First-principles data

| formula | space group | case | theory | remark | principal ¹³C hyperfine coupling constant of smallest magnitude [MHz] | ¹³C hyperfine principal value A2 (intermediate in magnitude) [MHz] | largest-magnitude principal value of the ¹³C hyperfine tensor [MHz] | core-polarization contribution to the ¹³C isotropic hyperfine coupling constant [MHz] |
|---|---|---|---|---|---|---|---|---|
| 3C-carborundum | - | defect pair of a B-for-Si substitution and an Al-for-Si substitution, 3C polytype, charge -1, spin 1/2, about Cs symmetry, nucleus: C with 3 Si at 1.85 to 1.87 Å and 1 Al at 1.98 Å, 3.39 Å from the atom with the most spin | HSE06 | - | 1.06 | 1.11 | 11.7 | -3.73 |
| C | Fd-3m | Ga on C's site, charge +1, spin 1, about C3v symmetry, nucleus: C with 4 C at 1.53 to 1.54 Å, 2.35 Å from the atom with the most spin, mean of 6 alike | HSE06 | probably depends on the cell's size | 3.78 | 4.12 | 11.9 | -2.83 |